Computed values

TlBiTeSe [C2/m] was studied in AM05, where its lowest optical phonon at the zone centre (negative if imaginary) equals 37.17 cm⁻¹.
B2NSb [P-6m2] was studied in DFT-LDA, where its lowest optical phonon at the zone centre (negative if imaginary) equals -358.1 cm⁻¹.
Within PET-MAD-S 1.6+D3(BJ) (machine-learned potential), Sb2S3 [R-3m] is found to have a lowest optical phonon at the zone centre (negative if imaginary) of 52.82 cm⁻¹.
Within MEAM (force field), Pt2Mo-type VNi2 [Immm] (uniaxial [100] strain of +2%) is found to have a lowest optical phonon at the zone centre (negative if imaginary) of 215.7 cm⁻¹.
Within MACE-MPA-0+D3(BJ) (machine-learned potential), YLuO3 [R32] is found to have a lowest optical phonon at the zone centre (negative if imaginary) of 131.1 cm⁻¹.
BaSO3 [P21/m] was studied in DFT (PBEsol), where its lowest optical phonon at the zone centre (negative if imaginary) equals 77.16 cm⁻¹, its mean electronic relative permittivity equals 3.231 and its long-wavelength refractive index (mean over directions) equals 1.798.
Within PET-OMat-S (machine-learned potential), SnGeInSb3Te8 [Pm] is found to have a lowest optical phonon at the zone centre (negative if imaginary) of 20.24 cm⁻¹.
Cu3Au-type PdCu3 ((001) biaxial strain, ε = +1%) was studied in PET-OMat-S (machine-learned potential), where its lowest optical phonon at the zone centre (negative if imaginary) equals 139.7 cm⁻¹.
trigonal LiNbO3 (uniaxial [1-100] strain of -3%, laterally clamped) was studied in r2SCAN meta-GGA, where its lowest optical phonon at the zone centre (negative if imaginary) equals 162.1 cm⁻¹, its mean electronic relative permittivity equals 4.954 and its long-wavelength refractive index (mean over directions) equals 2.226. As measured, unstrained LiNbO3 (R3c) has an electronic permittivity of 4.5 (single crystal, at 1060 nm, square of refractive index at 1.06 um) and a refractive index of 2.2 (average index).
ordered Y3In0.5Al0.5N4 [C2/m] was studied in DFT (PBEsol), where its lowest optical phonon at the zone centre (negative if imaginary) equals -31.16 cm⁻¹.
ordered CaS0.5Se0.5 [P-6m2] was studied in PBE+SOC, where its lowest optical phonon at the zone centre (negative if imaginary) equals 99.76 cm⁻¹.
wurtzite SiGe [P63mc] was studied in PET-OMat-S (machine-learned potential), where its lowest optical phonon at the zone centre (negative if imaginary) equals 72.54 cm⁻¹.